crystal, case, theory, remark, result
clean TiN (100) facet, "reaction [C4H7O2]* + Ru(tmm)(CO)3 → [C4H7O2]Ru(tmm)(CO)2* + CO (Ru(tmm)(CO)3 = tricarbonyl(trimethylenemethane)ruthenium) at a full inhibitor layer of butanoic acid (bound by nPrCOOH → C4H7O2* + ½ H2; 5.6 per nm²), less one molecule per cell,, 1.78 nm² cell, gas at 10 Pa", transition-state theory on r2SCAN+rVV10, "not checked against measurements; from a constrained structure, not a true saddle; its electronic state is in doubt; the final products' energy is unknown; with estimated vibrations", "log10 of the site-normalized net reaction rate in s⁻¹ at 150 °C, with competing channels neglected -50.9; log10 of the site-normalized net reaction rate in s⁻¹ at 250 °C, with competing channels neglected -41.6; log10 of the site-normalized net reaction rate in s⁻¹ at 350 °C, with competing channels neglected -35.3"
amorphous HfO2 with 6.7 OH/nm², "reaction O-H* + Mo(cht)(CO)3 → O-Mo(CO)3(cht·H)* (Mo(cht)(CO)3 = tricarbonyl(cycloheptatriene)molybdenum), 1.19 nm² cell, gas at 10 Pa", transition-state theory on HSE06-D3(BJ)//r2SCAN+rVV10, r2SCAN+rVV10 missed its lab check on sticking probabilities; a higher saddle may lie on the way; a lower path may exist; one patch of a glass that a learned potential made; with estimated vibrations, "log10 k_fwd (k_fwd in s⁻¹, adsorbed reactant) at 250 °C -5.6"